Q: What does DFT-PBEsol give for bulk diffusion of F in fcc Cu (remark: the same calculation in r2SCAN missed its lab check)?
A: The energy barrier for migration of the pair formed by F on a Cu site and a Cu vacancy is 1.06 eV and the migration barrier of interstitial F is 0.21 eV.